Simulation summary

Task: estimate the LAK on r2SCAN geometries result for an O atom (bonded to 1 Ga and 2 Zn; 3.03 Å from the defect) at an O vacancy holding one H (charge +1; as H on metal; the missing O was bonded to 1 Ga and 3 Zn; nearest metals Zn at 1.7 Å, Zn at 1.9 Å, Zn at 2.2 Å, Ga at 2.9 Å and Zn at 2.9 Å) in amorphous indium gallium zinc oxide with an atomic ratio of In:Ga:Zn = 1:3:6 (remark: such values missed their lab check; a learned potential made the glass).
Answer: ¹⁷O quadrupole coupling constant (C_Q) 5.23 MHz

Q: What does rev-vdW-DF2 give for the band of the symmetric N-H stretch of weakly hydrogen-bonded NH2 bonded to Al and Hf (one mode per cell) at the reacting site after the step N-H* + Hf(NMe2)4 → N-Hf(NMe2)3* + HNMe2 on AlN(10-10), with one NH2 on each top Al and one H on each top N (0.9 nm² cell) (remark: not checked against measurements; the product may have lower forms)?
A: The absolute IR intensity A per cell (E-field perpendicular to the surface) is 0.4 km/mol.